First-principles data

Compound, Theory, Remark, "Substitution energy (Ni taken from ferromagnetic solid Ni, Mo returned to solid Mo) [eV]", "Segregation energy (from the like site 5.2 Å deep, negative if this site is favored) [eV]"
substitutional Ni atom in the top layer of Mo(111), BEEF-vdW on rescaled rev-vdW-DF2 geometries, the same calculation in rev-vdW-DF2 missed its lab check on pure metals, -0.41, -1.40